Calculated properties

Tl2PdI2Br2 [Pmm2]
functional: r2SCAN+rVV10
electrons per atom (filled shells, Tl 6s): 2.0
band centre from the valence band top (filled shells, Tl 6s): -4.05 eV
electrons per atom (filled shells, Tl 6p): 0.9
electrons per atom (filled shells, Pd 4d): 9.0
band centre from the valence band top (filled shells, Pd 4d): -2.05 eV
electrons per atom (filled shells, I 5p): 5.1

CaRhF6 [C2/m]
functional: DFT (r2SCAN)
hole mass (at 13° from the normal to the bc plane): 9.2 m_e
hole mass (along b): 21 m_e
hole mass (at 13° from c): 25 m_e